Calculated properties

Crystal, Space group, Theory, Remark, Formation enthalpy [eV/atom]
CaAgI2Br, C2, hybrid DFT (HSE06), -, -1.33
Hf2IrPtCu2Al2, P-4m2, PET-MAD-S 1.6 (machine-learned potential), -, -0.73
Hf2RuCu, P4/mmm, DFT (r2SCAN), -, -0.46
PdAuNi2Sn8, I4/mmm, SCAN, doubtful: it includes the strain energy of another functional's geometry, -0.19
LiHfRhPb, F-43m, DFT (LDA), -, -0.55
TiMoSi2, Immm, DFT (r2SCAN), -, -0.34
Na2PbGeSe4, Cm, r2SCAN+rVV10+SOC, -, -0.79
YGa4AlP6, P3m1, DFT (r2SCAN), -, -0.62